Calculated properties

formula & space group & theory & net magnetization [μB/atom] \\
\hline
Ga4P3SCl & Pmn21 & r2SCAN+D4 & 0.0 \\
radium nickel germanide RaNi$_2$Ge & P6$_3$/mmc, #194 & r2SCAN meta-GGA & 0.0 \\
SrAg$_2$GeSe$_4$ & I222, #23 & r2SCAN meta-GGA & 0.0 \\
SnICl & Pnma, #62 & HSE06+D3 & 0.0 \\
Mg(CN)$_2$ & P$\bar{4}$3m, #215 & r2SCAN meta-GGA & 0.0 \\
tungsten manganese phosphide WMn$_2$P$_{12}$ & C2/c, #15 & r2SCAN meta-GGA & 0.0 \\
L12 Cu$_3$Al & - & r2SCAN meta-GGA & 0.0 \\
LiLu$_3$SiS$_7$ & P6$_3$, #173 & r2SCAN+rVV10 & 0.0 \\
cesium thallium vanadium oxide Cs$_2$Tl$_2$V$_2$O$_7$ & P3m1, #156 & r2SCAN meta-GGA & 0.0 \\
MgIrBi & F-43m & r2SCAN meta-GGA & 0.0 \\
RhPoBr & C2/m & r2SCAN+rVV10 & 0.0 \\
ordered LiMg$_{0.5}$Cd$_{0.5}$ & F$\bar{4}$3m, #216 & r2SCAN meta-GGA & 0.0 \\